Task: estimate the DFT (r2SCAN) result for Eu2ScNbO6 (C2/m).
Answer: total magnetic moment per atom 0.0 μ_B/atom

Task: estimate the DFT (r2SCAN) result for cubic Co5Zr (F-43m, #216).
Answer: total magnetic moment per atom 1.3 μ_B/atom

Task: estimate the PBE0 result for rhombohedral CsSbF6 (R-3m, #166).
Answer: total magnetic moment per atom 0.0 μ_B/atom

Task: estimate the HSE06+D3 result for orthorhombic AuLi3S2 (Ibam, #72).
Answer: total magnetic moment per atom 0.0 μ_B/atom

Task: estimate the r2SCAN+rVV10 result for monoclinic ScTl5O4 (C2/m, #12).
Answer: total magnetic moment per atom 0.0 μ_B/atom

Q: What does DFT (r2SCAN) give for Li2CuRe3O12 (I422)?
A: The total magnetic moment per atom is 0.0 μ_B/atom.

Task: estimate the DFT (r2SCAN) result for trigonal Ga3Pt2 (P-3m1, #164).
Answer: total magnetic moment per atom 0.0 μ_B/atom

Task: estimate the DFT-PBE result for trigonal Zr2NH (P3m1, #156).
Answer: total magnetic moment per atom 0.0 μ_B/atom

Q: What does DFT (r2SCAN) give for orthorhombic Ga6Fe6Zr (Immm, #71)?
A: The total magnetic moment per atom is 1.1 μ_B/atom.

Task: estimate the DFT-PBE result for orthorhombic Pt5Pd5Ni2Si6 (Amm2, #38).
Answer: total magnetic moment per atom 0.0 μ_B/atom

Task: estimate the r2SCAN+U result for LiNi4O5 (C2/m).
Answer: total magnetic moment per atom 0.0 μ_B/atom

Task: estimate the r2SCAN+rVV10 result for Cs2TlGaF6 (Fm-3m).
Answer: total magnetic moment per atom 0.0 μ_B/atom

Task: estimate the r2SCAN+D4 result for HgPtO2 (P21/c).
Answer: total magnetic moment per atom 0.0 μ_B/atom

Task: estimate the r2SCAN+U result for B1 RbF.
Answer: total magnetic moment per atom 0.0 μ_B/atom

Task: estimate the DFT-PBE result for monoclinic ScMnLa2O6 (P2_1/c, #14).
Answer: total magnetic moment per atom 0.0 μ_B/atom

Q: What does DFT-PBE give for orthorhombic AgCsCl2?
A: The total magnetic moment per atom is 0.0 μ_B/atom.

Q: What does DFT-PBEsol give for TlGaF4 (P4/mbm)?
A: The total magnetic moment per atom is 0.0 μ_B/atom.

Q: What does DFT (r2SCAN) give for orthorhombic PdFe6LiN2 (Cmme, #67)?
A: The total magnetic moment per atom is 1.7 μ_B/atom.

Q: What does DFT (r2SCAN) give for fluorite-type Al2Pt?
A: The total magnetic moment per atom is 0.0 μ_B/atom.

Task: estimate the r2SCAN+U result for NiCoAc2O6 (R-3).
Answer: total magnetic moment per atom 0.3 μ_B/atom

Task: estimate the r2SCANh result for orthorhombic SiS2 (F222, #22).
Answer: total magnetic moment per atom 0.0 μ_B/atom

Task: estimate the DFT-PBE result for tetragonal Ga4V2Er (I4/mmm, #139) (remark: 4f moments left out).
Answer: total magnetic moment per atom 0.0 μ_B/atom

Q: What does r2SCAN+rVV10 give for tetragonal Cr4ScN5 (I4/m, #87)?
A: The total magnetic moment per atom is 0.0 μ_B/atom.

Task: estimate the r2SCAN+rVV10 result for rhombohedral Tl15Mn2S3 (R-3m, #166).
Answer: total magnetic moment per atom 0.0 μ_B/atom

Task: estimate the DFT (r2SCAN) result for rhombohedral Bi3Cd4K (R-3m, #166).
Answer: total magnetic moment per atom 0.0 μ_B/atom

Q: What does r2SCAN+U give for rhombohedral Ni3MgO6 (R3, #146)?
A: The total magnetic moment per atom is 0.2 μ_B/atom.

Q: What does DFT-PBE give for NaNiZr2F11 (C2/m)?
A: The total magnetic moment per atom is 0.0 μ_B/atom.

Task: estimate the r2SCAN+U result for tetragonal VTiPb2O6 (I4mm, #107).
Answer: total magnetic moment per atom 0.0 μ_B/atom

Task: estimate the DFT-PBE result for orthorhombic SnSrBa (Pnma, #62).
Answer: total magnetic moment per atom 0.0 μ_B/atom

Q: What does r2SCAN+U give for tetragonal FeKCs2F6 (P4/mmm, #123)?
A: The total magnetic moment per atom is 0.0 μ_B/atom.

Task: estimate the r2SCAN+rVV10 result for Na2ZrGeSe4 (P2/m).
Answer: total magnetic moment per atom 0.0 μ_B/atom

Q: What does hybrid DFT (HSE06) give for trigonal TiZnN2 (P3m1, #156)?
A: The total magnetic moment per atom is 0.0 μ_B/atom.